Computed values

Calculations on BaGdAuSe3 [Cmcm, #63] with PBEsol yield a largest single-site spin moment (m_max) of 6.912 μ_B.
With r2SCAN, we obtain for the MgIrGe (10-10) surface [P-62m, #189] (5.7 Å film) an average nearest-neighbour interatomic distance of 2.524 Å, a distance between the top and bottom atomic planes of the slab of 4.715 Å and a shortest interatomic distance d_min of 2.420 Å.
Calculations on Mg6Pd2AlGa [Pmm2, #25] with PBEsol yield a heat of formation of -0.3 eV/atom.
Calculations on a Ti(Si) center in beta1-Ni3Si (1 in 8) with optB88-vdW yield a DOS within ~0.4 eV of EF of 0.633 states/eV per atom.
With r2SCAN+D3(BJ), we obtain for AgIn5 [Cmmm, #65] a heat of formation of 0.0 eV/atom.
Calculations on a neutral Vac(Cs) center (6-fold site) in Cs4Fe2O5 [C2/c, #15] (44-atom cell, from the pure elements) with r2SCAN+rVV10 (remark: not the ground state; doubtful: it includes the strain energy of another functional's geometry) yield a ΔEf of 2.6 eV.
Calculations on FeIr2Rh [Pmm2, #25] with optB88-vdW (remark: not the ground state) yield a calculated electronic band gap of 0.0 eV.
Calculations on the ordered PdGe0.5Si0.5 (110) surface [P4mm, #99] (4.8 Å film) with PBEsol yield a surface energy γ of 0.9 J/m2.
With MACE-MPA-0 (machine-learned potential), we obtain for Cd substituting for Zr in Zr3Zn3N [Fd-3m] (1 in 12) a substitution energy of 1.9 eV.
With PET-OMAD-S (machine-learned potential), we obtain for an As(Ge) center (site 2 of 13) in ordered Ge6.5Si0.5C [P1, #1] (1 in 26) a substitution energy of 0.5 eV.
With HSE06, we obtain for Sr8SiGe3O16 [P1, #1] a density of 4.824 g cm⁻³, an average nearest-neighbour interatomic distance of 1.931 Å, a cell length a of 5.824 Å, a length of lattice vector b of 7.200 Å, a lattice parameter c of 9.906 Å and an average distance between Si and its 4 nearest neighbours of 1.642 Å.
Calculations on the (100) surface of SrCaMgAsSb [Cmc21] (4.5 Å film) with HSE06 yield a calculated electronic band gap of 1.0 eV.